First-principles data

| compound | system | theory | remark | ²⁹Si principal hyperfine coupling constant (smallest in magnitude) [MHz] | ²⁹Si hyperfine parameter A_2 (principal values ordered by magnitude) [MHz] | ²⁹Si HF tensor principal value A_ii (largest in magnitude) [MHz] |
|---|---|---|---|---|---|---|
| Si | Ca at an interstitial site, charge +1, spin 1/2, about C3v symmetry, nucleus: Si with 4 Si at 2.35 to 2.36 Å, 4.56 Å from the atom with the most spin, mean of 3 alike | HSE06 hybrid DFT | probably depends on the cell's size; the isotropic part lacks core polarization | -33.1 | -33.4 | -33.6 |